Simulation summary

Calculations on chalcopyrite magnesium silicon diphosphide (gap: HSE06, wavelength: 589, thickness: 500) with r2SCAN with spin-orbit coupling, by independent particles and with the shift to HSE06's gap, at long wavelengths yield an independent-particle refractive index with SOC in the long-wavelength limit of 2.77 and a static birefringence Δn (IPA, with SOC) of 0.020.

With DFT-r2SCAN, we obtain for Mg$_2$Zr$_2$Ag (I4/mmm) a formation energy per atom of -0.09 eV/atom.

With DFT-r2SCAN, we obtain for Tc$_2$FeCo (F$\bar{4}$3m) a volumetric mass density of 9.72 g/cc, an energy above the convex hull of competing phases of 227 meV atom⁻¹, an E$_{coh}$ of 5.35 eV/atom and a N(E$_F$) of 0.79 per eV per atom.

With DFT-r2SCAN, we obtain for HoGa (Cmcm) a volumetric mass density of 8.37 g/cc, an energy above the convex hull of competing phases of -43 meV atom⁻¹ and a N(E$_F$) of 0.54 per eV per atom.

Calculations on CuSn$_2$ (Fm$\bar{3}$m) with DFT-r2SCAN yield a volume per atom of 22.1 Å³/atom.

With DFT-r2SCAN, we obtain for Sc3OsO (Cmcm) a formation energy per atom of -1.53 eV/atom.

With DFT-r2SCAN, we obtain for Mg$_{14}$AlSb (P$\bar{6}$m2) a bulk modulus K of 43 GPa.

Calculations on the (0001) surface of TlLuS2 (R-3m) with DFT-r2SCAN yield a VBM depth below vacuum of 4.36 eV.

Calculations on Sm2Sn2O7 (P21/c) with DFT-HSE06 (remark: 4f levels left out) yield a calculated bandgap energy of 3.87 eV.

With DFT-r2SCAN, we obtain for SrPdIn$_4$ (Cmcm) a bulk modulus K of 56 GPa.

With HSE06 with spin-orbit coupling, we obtain for stannite-type copper zinc tin sulphide a calculated bandgap energy of 1.15 eV.

With G0W0 from HSE06 with spin-orbit coupling, we obtain for Al$_2$SiTe (I$\bar{4}$2d) (start: HSE06) an energy margin of the topological classification (G0W0) of 1.90 eV and an E$_{inv}$ (G0W0, negative for inverted bands) of 1.90 eV.

Calculations on YRh$_6$As$_4$ (P$\bar{6}$m2) with DFT-r2SCAN yield a calculated bandgap energy of 0.00 eV.

With r2SCAN+rVV10, we obtain for SrGaAlTe4 (I222) a volumetric mass density of 5.02 g/cc, an energy above the convex hull of competing phases of 14 meV atom⁻¹ and an E$_{coh}$ of 3.60 eV/atom.

With r2SCAN+rVV10, we obtain for AgPbBr$_3$ (R3c) a formation energy per atom of -0.77 eV/atom.

Calculations on a (331)-oriented surface of Ta$_2$MoIr (Fm$\bar{3}$m) with DFT-r2SCAN yield a workfunction of 4.47 eV.